First-principles data

crystal	space group	method	magnetic moment [μB per atom]
CoNi<sub>2</sub>In<sub>3</sub>	No. 164	r²SCAN+rVV10	0.29